{"compound": "C20H40CoN4O12", "space_group": "#2", "method": "r²SCAN+rVV10", "elastic stiffness constant C45 [GPa]": -0.4, "elastic stiffness constant C46 [GPa]": -0.8, "elastic stiffness constant C56 [GPa]": 0.8}
{"compound": "Ag4Al2CaMg", "space_group": "#166", "method": "r2SCAN", "V/N [Å³ per atom]": 19}